Simulation summary

InGaZnO4 in the amorphous phase, Ga atom (bonded to 4 O at 1.81 to 1.92 Å), defect-free, quenched sample 5
functional: LAK on r2SCAN geometries
remark: such values missed their lab check; a learned potential made the glass
nuclear quadrupole coupling constant C_Q of ⁷¹Ga: 20.8 MHz